{"compound": "LaScBr4Cl2", "space_group": "Pm", "system": "+1.5% uniaxial strain along [001], other dimensions held", "method": "PW91", "mean electron effective mass [m_e]": 1.89}
{"compound": "Mg2 O2 P1 Sc1", "space_group": "I4/mmm", "method": "LDA", "density of states within about 0.2 eV of the Fermi level [states/eV per atom]": 0.019}
{"compound": "Ga4 S1 Se1 Te2", "system": "atomically thin sheet, -1% uniaxial strain along a shortest lattice vector", "method": "GGA-PBE", "remark": "doubtful", "ionization energy [eV]": 5.43}
{"compound": "Au1 Pt1 Sn2", "space_group": "P-3m1", "method": "r²SCAN", "formation energy [eV/atom]": -0.36}
{"compound": "La2YTaO7", "space_group": "Cmmm", "method": "HSE06@PBE", "computed smallest direct gap [eV]": 5.065}
{"compound": "cubic perovskite YAlO₃", "method": "r²SCAN", "hole mass (harmonic mean over directions) [m_e]": 0.766}
{"compound": "zincblende GaAs", "method": "r²SCAN", "Poisson's ratio (Hill average)": 0.238, "Vickers hardness (empirical estimate) [GPa]": 6.947, "longitudinal speed of sound in a polycrystal [km/s]": 5.035, "transverse speed of sound in a polycrystal [km/s]": 2.953, "elastic Debye temperature [K]": 343.9, "experiment": "Poisson's ratio = 0.24, microindentation hardness = 7.5 GPa, longitudinal speed of sound = 5.09 km/s (298 K), transverse speed of sound = 3.35 km/s (300 K), Debye temperature = 344 K (0 K)"}
{"compound": "rocksalt CsBr", "method": "GGA-PBEsol", "remark": "doubtful", "hole mass (harmonic mean over directions) [m_e]": 1.389}
{"compound": "Ge2 Si3 Sn1", "space_group": "Imm2", "system": "-2.4% uniaxial strain along [100]", "method": "GGA-PBEsol", "lattice constant a [Å]": 4.034, "lattice constant b [Å]": 3.933, "lattice constant c [Å]": 17.27, "density [g/cm³]": 4.221, "mean distance to the nearest neighbour [Å]": 2.422, "shortest distance from Si to its first shell of neighbours [Å]": 2.387}
{"compound": "SnSi11", "space_group": "C222", "system": "-0.8% biaxial strain in the (001) plane", "method": "GFN1-xTB (tight binding)", "volume [Å³/atom]": 17.0}
{"compound": "Cd1 Se3 Te1 Zn3", "space_group": "Cm", "system": "-2.4% uniaxial strain along [010]", "method": "HSE06@PBE", "computed smallest direct gap [eV]": 1.063}
{"compound": "Ga3 O6 Sc1", "space_group": "Cm", "system": "-3.6% biaxial strain in the (001) plane", "method": "GGA-PBE", "volume [Å³/atom]": 11.1}
{"compound": "Al1 La1 O3", "space_group": "I4/mcm", "system": "+1% biaxial strain in the (001) plane", "method": "GGA-PBE", "static dielectric constant": 32.3, "experiment": "unstrained Al1 La1 O3 (phase not stated): static permittivity = 23"}
{"compound": "Ge1 Pt4 Si3", "space_group": "P2₁/m", "method": "LDA", "remark": "doubtful: it includes the strain energy of another functional's geometry", "formation energy [eV/atom]": -0.66}
{"compound": "As5 Ga3 In3 P1", "space_group": "Pmm2", "system": "+0.75% uniaxial strain along [001]", "method": "r²SCAN", "computed smallest direct gap [eV]": 0.412}
{"compound": "Ga1 In3 Se4", "space_group": "I422", "system": "-2.4% biaxial strain in the (110) plane", "method": "GGA-PBEsol", "strain normal to the (110) plane [%]": 1.749}